First-principles data

- coincidence interface of Al3Sc(111) with N-terminated wurtzite AlN(000-1), 4:13 heterointerface supercell, azimuthal angle 13.9°, misfit strain of 3.2% and 3.2% accommodated in AlN: PBEsol (remark: not checked against measurements; an idealized interface; a lower structure may exist; its electronic or magnetic state is unsure) work of separation for cohesive failure in the Al<sub>3</sub>Sc, leaving its interfacial layer bonded to the other side 2.13 J m-2
- the coincidence interface of Al3Sc(111) with two sheets of graphene, matched at 3:16 surface cells, rotated by 30°, graphene strained by 1.8% and 1.8%: r²SCAN+rVV10 (remark: not checked against measurements; an idealized interface) work of separation for cohesive failure in the Al<sub>3</sub>Sc, leaving its interfacial layer bonded to the other side 2.62 J m-2
- the coincidence interface of Al3Sc(111) with Ti-terminated TiN(111), matched at 1:4 surface cells, rotated by 0°, TiN strained by -3.4% and -3.4%: RPBE (remark: not checked against measurements; an idealized interface; the partner is strained, as a thick film wouldn't be; its electronic or magnetic state is unsure) work of separation for cohesive failure in the Al<sub>3</sub>Sc, leaving its interfacial layer bonded to the other side 2.29 J m-2
- coincidence interface of Al3Sc(111) with N-terminated WC-type TaN(0001), 1:4 heterointerface supercell, azimuthal angle 0°, misfit strain of -1.6% and -1.6% accommodated in TaN: PBEsol (remark: not checked against measurements; an idealized interface) work of separation for cohesive failure in the Al<sub>3</sub>Sc, leaving its interfacial layer bonded to the other side 2.70 J m-2
- coincidence interface of Al3Sc(111) with Ti(0001), heterointerface cell of 1:4 surface cells at 0°, Ti lattice strained to fit by -1.6% and -1.6%: PBEsol (remark: not checked against measurements; an idealized interface) work of separation for cohesive failure in the Al<sub>3</sub>Sc, leaving its interfacial layer bonded to the other side 2.74 J m-2